Calculated properties

[DFT-PBEsol] Fe6Pt3PdNi2 (P4/mmm, #123): unit-cell edge length a = 2.635 Å, length of lattice vector c = 21.72 Å
[DFT-r2SCAN] ZrFeZn4 (F-43m, #216), substitutional chromium impurity at the iron site (CrFe), 1 out of 4: unit-cell edge length a = 7.098 Å, doped-site bond distance d_avg, averaged over the 16 nearest neighbours = 2.982 Å, relative change in volume per atom = 5.120 %
[DFT-r2SCAN] VNbO4 (P-421m, #113), substitutional hydrogen impurity at the oxygen site (H_O) (next to 2 Nb and 1 V), doped with 12.5% hydrogen: unit-cell edge length a = 4.713 Å, length of lattice vector c = 6.056 Å, doped-site bond distance d_avg, averaged over the 3 nearest neighbours = 2.132 Å, relative change in volume per atom = 1.773 %
[DFT-r2SCAN] In4Al2P3As3 (P3m1, #156), substitutional lead impurity at the aluminum site (PbAl) (site 1 of 2), 1 out of 8: unit-cell edge length a = 4.174 Å, length of lattice vector c = 20.41 Å, doped-site bond distance d_avg, averaged over the 4 nearest neighbours = 2.765 Å, relative change in volume per atom = 1.808 %
[DFT-r2SCAN] lithium niobite (LiNbO2), substitutional arsenic impurity at the oxygen site (AsO), 1 out of 16: unit-cell edge length a = 2.951 Å, length of lattice vector c = 11.19 Å, relative change in volume per atom = 10.82 %
[DFT-r2SCAN] Sr4Ir2CdIn3 (Cm) (remark: doubtful: the k-mesh, or the interpolation on it, may be too coarse): unit-cell edge length a = 12.02 Å, b-axis lattice constant = 4.346 Å, length of lattice vector c = 12.09 Å
[DFT-r2SCAN] B7N4P3 (Imm2, #44): unit-cell edge length a = 2.852 Å, b-axis lattice constant = 2.852 Å, length of lattice vector c = 28.24 Å
[DFT-r2SCAN] Ag2CuPSe4 (I-4), Ge substituting for P, 1 in 5: unit-cell edge length a = 5.922 Å, length of lattice vector c = 10.70 Å, doped-site bond distance d_avg, averaged over the 4 nearest neighbours = 2.381 Å, relative change in volume per atom = 0.574 %